compound, symmetry, system, expt., theory, result
monoclinic InN5Sc2Y2, C2/m, -, -, SCAN+rVV10, directional harmonic mean hole mass ⟨1/m_h*⟩⁻¹ 0.515 mₑ; median energy of optical transitions 5.535 eV
monoclinic As6Ba3HfZr2, C2/m, at the lattice parameters of Ba3HfZr2P6, -, HISS, average DOS within approximately ±0.4 eV of the Fermi level 0.098 states/eV per atom
V, Pm-3n, -, V (Im-3m): bulk modulus 161.9 GPa (isothermal), PBEsol, bulk modulus K 196 GPa
monoclinic Ge2SSe2Sn2Te, Cm, at 1 GPa, -, rev-vdW-DF2, theoretical bandgap energy 0.3 eV